Calculated properties

| Crystal | Symmetry | System | Method | Remark | Result |
|---|---|---|---|---|---|
| ordered Sr₀.₅Ba₀.₅NbO₃ | No. 123 | - | LAK | - | density of electronic states g(E) within roughly 0.2 eV on either side of the Fermi level 0.265 states/eV per atom |
| Ni₄PtCoMn₄ | No. 83 | +1% (001) biaxial strain | DFT-PBEsol | not the ground state | density of electronic states g(E) within roughly 0.2 eV on either side of the Fermi level 1.004 states/eV per atom; spin polarisation of the electronic states near the Fermi level 31.40 %; maximum local spin moment 3.022 μ_B; E(ε) − E(0) 1.661 meV atom⁻¹; avg. in-plane stress (+ = tension) 2.055 GPa |
| Ca2Cu5Al2 | P4/mmm | - | optB88-vdW | doubtful | density of electronic states g(E) within roughly 0.2 eV on either side of the Fermi level 0.501 states/eV per atom |
| Sn₂TaS₂Se₄ | No. 8 | - | DFT-PBEsol | - | density of electronic states g(E) within roughly 0.2 eV on either side of the Fermi level 0.207 states/eV per atom |
| Sn₃MgN₄ | No. 221 | - | TM | - | density of electronic states g(E) within roughly 0.2 eV on either side of the Fermi level 0.209 states/eV per atom |
| MnP-type WP | Pnma | - | DFT (LDA) | - | density of electronic states g(E) within roughly 0.2 eV on either side of the Fermi level 0.400 states/eV per atom |
| A15 V₃Si | No. 223 | -1.5% uniaxial deformation along [111] | DFT (LDA) | - | density of electronic states g(E) within roughly 0.2 eV on either side of the Fermi level 1.502 states/eV per atom |
| Pt₂Co₃ | No. 164 | -1.5% (0001) biaxial strain | AM05 | - | density of electronic states g(E) within roughly 0.2 eV on either side of the Fermi level 0.935 states/eV per atom; spin polarisation of the electronic states near the Fermi level -37.78 %; maximum local spin moment 1.811 μ_B |
| Au₂Pt₃Ti | No. 65 | - | HISS+SOC | - | density of electronic states g(E) within roughly 0.2 eV on either side of the Fermi level 0.352 states/eV per atom |
| CuIr7 | Fm-3m | -1% biaxial strain in the (001) plane | DFT (LDA) | - | density of electronic states g(E) within roughly 0.2 eV on either side of the Fermi level 1.326 states/eV per atom |
| Nb₅W₄ | No. 164 | - | DFT-HSE06 | - | density of electronic states g(E) within roughly 0.2 eV on either side of the Fermi level 0.644 states/eV per atom |
| CoPd2Zn | P4mm | +1.5% biaxial strain in the (001) plane, other dimensions held | MVS | - | density of electronic states g(E) within roughly 0.2 eV on either side of the Fermi level 0.667 states/eV per atom; average v_F 3.360 10⁵ m/s; spin polarisation of the electronic states near the Fermi level -50.75 %; maximum local spin moment 1.982 μ_B |
| LaFe2Pb | P63/mmc | - | AM05 | - | density of electronic states g(E) within roughly 0.2 eV on either side of the Fermi level 0.926 states/eV per atom; spin polarisation of the electronic states near the Fermi level -22.82 %; maximum local spin moment 1.877 μ_B |
| CoVGe₂ | No. 129 | +1% biaxial strain parallel to (001), zero out-of-plane strain | MS1 | - | density of electronic states g(E) within roughly 0.2 eV on either side of the Fermi level 0.664 states/eV per atom |
| ordered Fe₃Sn₀.₅Ge₀.₅ | No. 123 | - | DFT-r2SCAN | - | density of electronic states g(E) within roughly 0.2 eV on either side of the Fermi level 0.402 states/eV per atom; spin polarisation of the electronic states near the Fermi level -8.92 %; maximum local spin moment 2.751 μ_B |
| Cu6CoNi | P-6m2 | - | DFT-PBEsol | - | density of electronic states g(E) within roughly 0.2 eV on either side of the Fermi level 0.571 states/eV per atom; maximum local spin moment 1.547 μ_B |